Simulation summary

compound, symmetry, system, functional, remark, result
Au₂NiGeO₄, "P2/m, no. 10", -, r²SCAN+U, -, density 10.26 g/cm3; E_compound − E_competing phases 22 meV per atom
In₉Ni₁₃, "C2/m, no. 12", -, PBEsol, -, B0 145 GPa
HfSr₂S₄, "Pbam, no. 55", (201) surface, r2SCAN, -, E_surf 0.39 J m⁻²
Ba24CrSi7O40, I-4m2, -, r2SCAN, the magnetic order is undecided, magnetic moment 0.03 μB per atom
Ba₂Sb₃, "P2₁/c, no. 14", -, r²SCAN+rVV10, -, modulus of elasticity in shear 18 GPa; modulus of elasticity 45 GPa
Cu₂TlTe₃, "Cc, no. 9", -, r²SCAN+rVV10, -, B0 53 GPa
Ba8Mn8O21, Pm, -, r²SCAN+U, -, density 5.91 g/cm3; E_compound − E_competing phases -1 meV per atom
ScFe10Si2, C2/m, -, r2SCAN, -, magnetic moment 1.81 μB per atom